First-principles data

| Formula | Case | Theory | Remark | Result |
|---|---|---|---|---|
| amorphous mixed oxide of indium, gallium and zinc in the atomic proportions 4:2:3 | Zn atom (neighbours O at 1.98, 2.00 and 2.12 Å; H at 1.62 Å; nearest metal In at 3.02 Å; 1.62 Å from the defect) at an O vacancy holding one H (charge +1; as H on metal; the missing O was bonded to 3 In and 1 Zn; nearest metals In at 1.9 Å, Zn at 2.0 Å, In at 2.5 Å, In at 3.1 Å and Zn at 3.5 Å) | HSE06 ΔSCF on r2SCAN geometries | not checked against measurements; a learned potential made the glass; without the cell's charged background, about 0.2 eV higher per unit of positive charge | core-level Zn 2p binding-energy shift (relative to its element's mean in the defect-free film) 0.46 eV |
| amorphous InGaZnO4 with a low mass density of 4.75 g cm⁻³ | Zn atom (neighbours O at 1.92, 1.97 and 2.00 Å; H at 1.65 Å; nearest metal Zn at 2.78 Å; 1.65 Å from the defect) at an O vacancy holding two H (charge 0; as two H on metals; the missing O was bonded to 1 Ga and 2 Zn; nearest metals Ga at 1.8 Å, Zn at 2.0 Å, Zn at 2.8 Å, In at 2.9 Å and Ga at 3.7 Å) | LAK ΔSCF on r2SCAN geometries | not checked against measurements; a learned potential made the glass | core-level Zn 2p binding-energy shift (relative to its element's mean in the defect-free film) 0.15 eV |
| amorphous In-Ga-Zn oxide (In:Ga:Zn = 4:1:1) | Zn atom (neighbours O at 1.92, 2.07, 2.10 and 2.22 Å; H at 1.76 Å; nearest metal In at 2.78 Å; 1.64 Å from the defect) at an O vacancy holding one H (charge -1; as H on metal; the missing O was bonded to 3 In and 1 Zn; nearest metals Zn at 1.6 Å, In at 2.1 Å, In at 2.2 Å, In at 3.6 Å and In at 3.7 Å) | LAK ΔSCF on r2SCAN geometries | not checked against measurements; a learned potential made the glass; it may ionize in a larger cell; metals trap two of the electrons, and in HSE06 such forms are almost never as stable as charge +1; includes a lasting rearrangement of the glass; without the cell's charged background, about 0.2 eV higher per unit of positive charge | core-level Zn 2p binding-energy shift (relative to its element's mean in the defect-free film) 0.53 eV |
| amorphous oxide of In and Zn in the atomic ratio 1:3 | Zn atom (neighbours O at 1.93, 1.95 and 2.07 Å; H at 1.77 Å; nearest metal Zn at 2.96 Å; 1.77 Å from the defect) at an O vacancy holding one H (charge +1; as H on metal; the missing O was bonded to 3 In and 1 Zn; nearest metals Zn at 2.0 Å, In at 2.1 Å, In at 2.2 Å, In at 2.7 Å and Zn at 2.8 Å) | HSE06 ΔSCF on r2SCAN geometries | not checked against measurements; a learned potential made the glass; without the cell's charged background, about 0.2 eV higher per unit of positive charge | core-level Zn 2p binding-energy shift (relative to its element's mean in the defect-free film) 0.20 eV |
| amorphous mixed oxide of indium, gallium and zinc in the atomic proportions 1:1:2 | nearest metal to an H on metal at interstitial H (charge -1) | LAK ΔSCF on r2SCAN geometries | not checked against measurements; a learned potential made the glass; without the cell's charged background, about 0.2 eV higher per unit of positive charge; some sites include a lasting rearrangement of the glass; most sites probably have a lower form | core-level Zn 2p binding-energy shift (relative to its element's mean in the defect-free film, mean over the 9 sites where it's bonded to 3 O and 1 H) 0.13 eV; core-level Zn 2p binding-energy shift (relative to its element's mean in the defect-free film, mean over the 4 sites where it's bonded to 4 O and 1 H) -0.10 eV |
| amorphous oxide of Ga and Zn in the atomic ratio 1:2 | Zn atom (neighbours O at 1.91, 1.93 and 2.03 Å; H at 1.60 Å; nearest metal Zn at 2.61 Å; 1.6 Å from the defect) at interstitial H (charge -1; as H on metal; nearest metals Zn at 1.6 Å, Zn at 1.6 Å, Zn at 2.6 Å, Zn at 2.8 Å and Zn at 3.5 Å) | r2SCAN ΔSCF | not checked against measurements; a learned potential made the glass; usually not the lowest form at this charge; includes a lasting rearrangement of the glass; without the cell's charged background, about 0.2 eV higher per unit of positive charge | core-level Zn 2p binding-energy shift (relative to its element's mean in the defect-free film) -0.02 eV |
| amorphous mixed oxide of indium, gallium and zinc in the atomic proportions 2:1:1 | Zn atom (neighbours O at 1.95, 1.99 and 2.07 Å; H at 1.61 Å; nearest metal Zn at 2.79 Å; 1.61 Å from the defect) at interstitial H (charge -1; as H on metal; nearest metals Zn at 1.6 Å, In at 2.1 Å, Ga at 2.7 Å, Zn at 2.8 Å and In at 3.2 Å) | LAK ΔSCF on r2SCAN geometries | not checked against measurements; a learned potential made the glass; usually not the lowest form at this charge; without the cell's charged background, about 0.2 eV higher per unit of positive charge | core-level Zn 2p binding-energy shift (relative to its element's mean in the defect-free film) -0.03 eV |
| amorphous Ga-Zn oxide (Ga:Zn = 2:1) | Zn atom (neighbours O at 1.87, 1.91, 2.08 and 2.10 Å; nearest metal Ga at 2.68 Å; 2.24 Å from the defect) at interstitial H (charge +1; as a hydroxyl; nearest metals Zn at 2.2 Å, Zn at 2.4 Å, Zn at 2.5 Å, Ga at 2.7 Å and Zn at 2.9 Å) | LAK ΔSCF on r2SCAN geometries | not checked against measurements; a learned potential made the glass; without the cell's charged background, about 0.2 eV higher per unit of positive charge | core-level Zn 2p binding-energy shift (relative to its element's mean in the defect-free film) 0.52 eV |
| wurtzite GaN | O(N)-Zn(Ga) complex, charge 0, atom: Zn with 3 N at 1.98 Å and 1 O at 2.19 Å, part of the defect | r2SCAN ΔSCF | such values missed their lab check, which had only other elements | core-level Zn 2p binding-energy shift (relative to Zn on Ga's site at charge -1) 0.91 eV; initial-state part of the Zn 2p shift (relative to Zn on Ga's site at charge -1) 0.80 eV; final-state (screening) part of the Zn 2p shift (relative to Zn on Ga's site at charge -1) 0.11 eV |
| amorphous SiO2 on amorphous InGaZnO4 | Zn atom (bonded to 4 O at 1.91 to 2.10 Å; 2.7 Å from the defect's centre; 0.4 Å into the amorphous InGaZnO4 from the interface) at an O vacancy with added 2 H (charge +4; 0.8 Å into the amorphous SiO2 from the interface) in a stack | r2SCAN ΔSCF on HSE06 geometries | atoms' shifts narrowly missed their lab check; one small model of the interface; includes a wider rearrangement of the stack; the passivant doesn't stay bonded at the defect | core-level Zn 2p binding-energy shift (relative to the mean line inside the amorphous InGaZnO4 without the defect) 1.20 eV |
| amorphous oxide of Ga and Zn in the atomic ratio 1:5 | metal with a share of the trapped electrons at interstitial H (charge -1; with two electrons trapped on metals) | HSE06 ΔSCF on r2SCAN geometries | not checked against measurements; a learned potential made the glass; without the cell's charged background, about 0.2 eV higher per unit of positive charge; some sites may ionize in a larger cell; most sites include a lasting rearrangement of the glass; most sites are probably less stable than at charge +1 | core-level Zn 2p binding-energy shift (relative to its element's mean in the defect-free film, mean over 12 sites where that is Zn) -0.26 eV; core-level Zn 2p binding-energy shift (relative to its element's mean in the defect-free film, lowest of 12 sites where that is Zn) -1.08 eV; core-level Zn 2p binding-energy shift (relative to its element's mean in the defect-free film, highest of 12 sites where that is Zn) 0.15 eV; core-level Zn 2p binding-energy shift (relative to its element's mean in the defect-free film, mean over the 3 sites where it's bonded to 2 O) 0.13 eV; core-level Zn 2p binding-energy shift (relative to its element's mean in the defect-free film, mean over the 9 sites where it's bonded to 3 O) -0.39 eV |
| amorphous mixed oxide of indium, gallium and zinc in the atomic proportions 2:1:2 | Zn atom (with a share of the trapped electrons; neighbours O at 1.97, 2.02 and 2.19 Å; nearest metal Ga at 2.55 Å; 1.58 Å from the defect) at an O vacancy (charge 0; the missing O was bonded to 1 In, 1 Ga and 1 Zn; nearest metals Ga at 1.5 Å, Zn at 1.6 Å, In at 2.2 Å, Zn at 3.3 Å and Zn at 3.4 Å) | LAK ΔSCF on r2SCAN geometries | not checked against measurements; a learned potential made the glass | core-level Zn 2p binding-energy shift (relative to its element's mean in the defect-free film) 0.24 eV |
| amorphous mixed oxide of indium, gallium and zinc in the atomic proportions 1:3:6 | Zn atom (neighbours O at 1.95, 1.96 and 1.97 Å; H at 1.64 Å; nearest metal Zn at 2.77 Å; 1.64 Å from the defect) at interstitial H (charge -1; as H on metal; nearest metals Zn at 1.6 Å, Zn at 1.7 Å, Ga at 2.3 Å, Zn at 2.9 Å and Zn at 3.0 Å) | HSE06 ΔSCF on r2SCAN geometries | not checked against measurements; a learned potential made the glass; usually not the lowest form at this charge; without the cell's charged background, about 0.2 eV higher per unit of positive charge | core-level Zn 2p binding-energy shift (relative to its element's mean in the defect-free film) -0.23 eV |
| amorphous mixed oxide of indium, gallium and zinc in the atomic proportions 5:1:6 | Zn atom (with a share of the trapped electrons; neighbours O at 1.90, 1.93 and 2.05 Å; nearest metal In at 2.64 Å; 4.1 Å from the defect) at interstitial H (charge -1; as a hydroxyl; nearest metals Zn at 2.1 Å, In at 2.4 Å, Zn at 2.5 Å, Zn at 2.6 Å and Zn at 2.9 Å) | HSE06 ΔSCF on r2SCAN geometries | not checked against measurements; a learned potential made the glass; the structure isn't a minimum in HSE06; it may ionize in a larger cell; metals trap two of the electrons, and in HSE06 such forms are almost never as stable as charge +1; includes a lasting rearrangement of the glass; without the cell's charged background, about 0.2 eV higher per unit of positive charge | core-level Zn 2p binding-energy shift (relative to its element's mean in the defect-free film) -0.38 eV |
| a-HfO2-coated a-InGaZnO4 | Zn atom (bonded to 4 O at 1.85 to 2.10 Å; 2.1 Å from the defect's centre; 1.4 Å into the amorphous HfO2 from the interface) at an O vacancy with added 2 F (charge 0; 0.8 Å into the amorphous HfO2 from the interface) in a stack | r2SCAN ΔSCF on HSE06 geometries | atoms' shifts narrowly missed their lab check; one small model of the interface; includes a wider rearrangement of the stack; atoms move off their sites | core-level Zn 2p binding-energy shift (relative to the same atom without the defect) 0.05 eV |
| amorphous In-Ga-Zn oxide (In:Ga:Zn = 1:2:1) | Zn atom (neighbours O at 1.93, 1.99, 2.00 and 2.01 Å; nearest metal Ga at 3.03 Å), defect-free, quenched sample 1 | HSE06 ΔSCF on r2SCAN geometries | not checked against measurements; a learned potential made the glass | core-level Zn 2p binding-energy shift (relative to its element's mean in the defect-free film) 0.09 eV |
| amorphous oxide of In and Zn in the atomic ratio 1:5 | Zn atom (neighbours O at 1.96, 2.02 and 2.03 Å; H at 1.66 Å; nearest metal Zn at 2.83 Å; 1.66 Å from the defect) at an O vacancy holding one H (charge +1; as H on metal; the missing O was bonded to 4 Zn; nearest metals Zn at 2.0 Å, Zn at 2.1 Å, Zn at 2.2 Å, Zn at 2.6 Å and Zn at 3.6 Å) | r2SCAN ΔSCF | not checked against measurements; a learned potential made the glass; includes a lasting rearrangement of the glass; without the cell's charged background, about 0.2 eV higher per unit of positive charge | core-level Zn 2p binding-energy shift (relative to its element's mean in the defect-free film) 0.30 eV |
| amorphous mixed oxide of indium, gallium and zinc in the atomic proportions 2:2:1 | Zn atom (neighbours O at 1.96, 2.01, 2.02, 2.15 and 2.23 Å; nearest metal Ga at 2.89 Å), non-defective cell, melt-quench realization 3 | r2SCAN ΔSCF | not checked against measurements; a learned potential made the glass | core-level Zn 2p binding-energy shift (relative to its element's mean in the defect-free film) 0.00 eV |
| amorphous mixed oxide of indium, gallium and zinc in the atomic proportions 5:1:3 | Zn atom (neighbours O at 1.93, 1.97, 2.01 and 2.02 Å; nearest metal In at 3.05 Å; 2.17 Å from the defect) at interstitial H (charge +1; as a hydroxyl; nearest metals Zn at 2.2 Å, Ga at 2.5 Å, In at 2.7 Å, In at 2.7 Å and In at 2.7 Å) | HSE06 ΔSCF on r2SCAN geometries | not checked against measurements; a learned potential made the glass; the structure isn't a minimum in HSE06; without the cell's charged background, about 0.2 eV higher per unit of positive charge | core-level Zn 2p binding-energy shift (relative to its element's mean in the defect-free film) 0.27 eV |
| amorphous mixed oxide of indium, gallium and zinc in the atomic proportions 1:3:2 | Zn atom (with a share of the trapped electrons; neighbours O at 1.92, 1.92 and 1.98 Å; nearest metal Ga at 2.51 Å; 4.36 Å from the defect) at an O vacancy holding one H (charge -1; as H on metal; the missing O was bonded to 2 In, 1 Ga and 1 Zn; nearest metals In at 2.0 Å, In at 2.2 Å, Ga at 2.2 Å, Zn at 2.3 Å and Ga at 3.5 Å) | HSE06 ΔSCF on r2SCAN geometries | not checked against measurements; a learned potential made the glass; metals trap two of the electrons, and in HSE06 such forms are almost never as stable as charge +1; without the cell's charged background, about 0.2 eV higher per unit of positive charge | core-level Zn 2p binding-energy shift (relative to its element's mean in the defect-free film) 0.21 eV |
| amorphous In-Ga-Zn oxide (In:Ga:Zn = 1:1:4) | Zn atom (neighbours O at 1.87, 1.88, 2.07 and 2.21 Å; nearest metal Zn at 2.88 Å; 2.3 Å from the defect) at an O vacancy (charge +2; the missing O was bonded to 1 Ga and 3 Zn; nearest metals Zn at 1.8 Å, Zn at 2.3 Å, Zn at 2.3 Å, Ga at 2.3 Å and Ga at 3.2 Å) | r2SCAN ΔSCF | not checked against measurements; a learned potential made the glass; includes a lasting rearrangement of the glass; without the cell's charged background, about 0.2 eV higher per unit of positive charge | core-level Zn 2p binding-energy shift (relative to its element's mean in the defect-free film) -0.13 eV |
| B4 ZnO | K on Zn's site, charge -1, atom: Zn with 4 O at 1.98 to 2.04 Å, 5.0 Å from the defect | HSE06 ΔSCF on r2SCAN geometries | such values missed their lab check, which had only other elements | core-level Zn 2p binding-energy shift (relative to the perfect crystal) -0.42 eV |
| amorphous oxide of In and Zn in the atomic ratio 1:1 | Zn atom (neighbours O at 1.95, 1.96, 2.05 and 2.18 Å; H at 1.83 Å; nearest metal Zn at 2.76 Å; 1.83 Å from the defect) at an O vacancy holding one H (charge -1; as H on metal; the missing O was bonded to 3 In and 1 Zn; nearest metals In at 1.7 Å, In at 2.3 Å, In at 2.5 Å, In at 2.5 Å and Zn at 3.5 Å) | LAK ΔSCF on r2SCAN geometries | not checked against measurements; a learned potential made the glass; it may ionize in a larger cell; metals trap two of the electrons, and in HSE06 such forms are almost never as stable as charge +1; without the cell's charged background, about 0.2 eV higher per unit of positive charge | core-level Zn 2p binding-energy shift (relative to its element's mean in the defect-free film) -0.25 eV |